Computed values

[r2SCAN+rVV10] an SnS-type monolayer of GeSe, at -2% biaxial strain, relaxed from a polar start (remark: not checked against measurements): minimum Ge–Se distance for 5-fold coordinated Ge = 2.53 Å, largest Ge–Se interatomic distance for Ge with 5 neighbours = 3.34 Å